DFT results

Q: What does CCSD(T)//ωB97X-D3(BJ) give for the splitting of a free WOCl2 molecule into neutral WOCl and Cl fragments (remark: not checked against measurements; some of this molecule's thresholds have a large triples correction; a ground state's spin is unsure)?
A: The bond dissociation energy at 0 K is 4.58 eV.

Q: What does CCSD(T)//ωB97X-D3(BJ) give for the gas-phase dissociation SnCl(OEt) → Sn(OEt) + Cl (remark: not checked against measurements)?
A: The bond dissociation energy at 0 K is 4.16 eV.